Calculated properties

Crystal & Space group & System & Theory & Remark & Energy of substitution [eV] \\
\hline
Cd1 O6 Zn5 & P3m1, #156 & sulfur-on-oxygen substitution (site 4 of 6), 1 in 24 & revPBE & doubtful: it includes the strain energy of another functional's geometry & 1.7 \\
Hf1 S3 Se1 Zr1 & P3m1, #156 & bismuth-on-selenium substitution, 1 in 4 & PBE+D3(BJ) & - & 2.4 \\
As1 Na3 Se3 & P2₁3, #198 & silicon-on-arsenic substitution, 1 in 4 & r2SCAN+rVV10 & doubtful: it includes the strain energy of another functional's geometry & 0.0 \\
aphthitalite (K₃NaS₂O₈) & - & cesium-on-potassium substitution (20-fold site), 1 in 9 & PBE+D3(BJ) & doubtful: it includes the strain energy of another functional's geometry & 0.5 \\
Ba2 O6 Ti1 Zr1 & Amm2, #38 & gallium-on-titanium substitution, 1 in 4 & SevenNet-0 (machine-learned potential) & - & 5.4 \\
Nb1 S4 Sn1 & P3m1, #156 & aluminum-on-niobium substitution, 1 in 4 & rev-vdW-DF2 & - & 0.5 \\
Ge3 N8 Si3 & P31c, #159 & antimony-on-germanium substitution, 1 in 6 & r2SCAN & - & 3.9 \\
C3 Ge1 Ti4 & P4̄3m, #215 & phosphorus-on-germanium substitution, 1 in 4 & PET-OMAD-S+D3(BJ) (machine-learned potential) & - & -2.4 \\
Mg₃Sb₂ (trimagnesium diantimonide) & P3̄m1, #164 & gallium-on-magnesium substitution (7-fold site), 1 in 27 & PBEsol+D3(BJ)-ATM & doubtful & 0.8 \\
Ge1 O4 Si1 & P4̄2₁m, #113 & gallium-on-germanium substitution, 1 in 4 & PBE & - & 1.0 \\
Pd1 Pt1 Si2 & Pmc2₁, #26 & gold-on-platinum substitution, 1 in 8 & PBEsol & - & 1.7 \\
C & R-3m & N substituting for C (site 2 of 2), 1 in 64 & rVV10 & doubtful & 0.9 \\
Mo1 N5 W4 & P6̄m2, #187 & oxygen-on-nitrogen substitution (site 1 of 3), 1 in 20 & optB88-vdW & doubtful: it includes the strain energy of another functional's geometry & -0.1 \\
C3 Nb1 Si2 & P3m1, #156 & boron-on-carbon substitution (next to 1 Nb and 3 Si), 1 in 12 & rSCAN & doubtful: it includes the strain energy of another functional's geometry & 1.1 \\
Hf2TiCN2 & P3m1 & S substituting for C, 1 in 4 & LDA & doubtful: it includes the strain energy of another functional's geometry & 0.0 \\
Al3 Co1 & Pm3̄m, #221 & silicon-on-aluminum substitution, 1 in 24 & revPBE & doubtful: it includes the strain energy of another functional's geometry & 0.6 \\
Cu2 In1 La1 & Fm3̄m, #225 & palladium-on-copper substitution, 1 in 16 & r2SCAN & - & -0.8 \\
Ca1 Li3 Mn1 N3 & R3̄, #148 & copper-on-calcium substitution, 1 in 4 & PET-OMat-S+D3(BJ) (machine-learned potential) & - & 3.6 \\
Cu2 Hf1 P2 & P3̄m1, #164 & oxygen-on-phosphorus substitution, 1 in 12 & PBEsol & doubtful & -0.8 \\
NiTi2 & Fm-3m & Ag substituting for Ni, 1 in 8 & PET-OMat-S (machine-learned potential) & - & 1.7 \\
Ge2SiN4 & Pm & Al substituting for Ge (site 3 of 4), 1 in 12 & LDA & doubtful: it includes the strain energy of another functional's geometry & -1.3 \\
Ge3 Si1 & P3m1, #156 & phosphorus-on-germanium substitution (site 5 of 9), 1 in 27 & RPBE & doubtful: it includes the strain energy of another functional's geometry & 0.4 \\
Al3 Lu1 & P6₃/mmc, #194 & lead-on-aluminum substitution, 1 in 18 & LAK & doubtful: it includes the strain energy of another functional's geometry & 1.6 \\
Ge1 Si4 & Imma, #74 & bismuth-on-germanium substitution, 1 in 6 & PBE & - & 1.6 \\
cubic KSF & - & cesium-on-potassium substitution, 1 in 8 & PBEsol & doubtful: it includes the strain energy of another functional's geometry & 0.1 \\
Na₃SbO₄ (trisodium antimonate) & P4̄3n, #218 & phosphorus-on-antimony substitution, 1 in 4 & PBE & doubtful: it includes the strain energy of another functional's geometry & -5.3 \\
Al4 As3 Ga1 Sb2 & Cm, #8 & silicon-on-antimony substitution (site 1 of 2), 1 in 6 & PBEsol & - & 0.7 \\
Mo3 Si3 W2 & C2/c, #15 & bismuth-on-silicon substitution (next to 4 Mo, 2 Si and 4 W), 1 in 12 & PBEsol & - & 5.6 \\
O6 Pb2 Sc1 Ta1 & Pmm2, #25 & bismuth-on-lead substitution, 1 in 8 & PW91 & doubtful: it includes the strain energy of another functional's geometry & 1.7 \\
Mo1 Se1 Te1 & P6̄m2, #187 & tungsten-on-molybdenum substitution (next to 6 Te), 1 in 8 & SevenNet-l3i5+D3(BJ) (machine-learned potential) & - & 0.6 \\
4H-germanium & - & aluminum substitutional (site 2 of 2), 1 in 32 & PBE & - & 0.3 \\
Ga1 In1 Te2 & R3̄m, #166 & tin-on-gallium substitution, 1 in 7 & PBEsol & - & 0.0 \\